Formula; System; Functional; Remark; Effective phonon energy (charge +1, along the +1/0 configuration coordinate) [meV]; Relaxation energy (charge 0, from the geometry of charge +1) [eV]; Huang Rhys factor (charge 0, from the geometry of charge +1); Effective phonon energy (charge 0, along the +1/0 configuration coordinate) [meV]; Emission width at 0 K (electron capture at charge +1) [eV]
monoclinic HfO2; substitutional Mg on the Hf site, net spin 1 μB at charge +1 and 0 μB at charge 0; DFT-r2SCAN; "the same atoms are lower as another defect; such values missed their lab check"; 24; 1.12; 31; 30; 0.56